DFT results

We ran r²SCAN+U on Bi2Fe2In2O9 (Pbam) and found that its net moment is 0.00 μB per atom.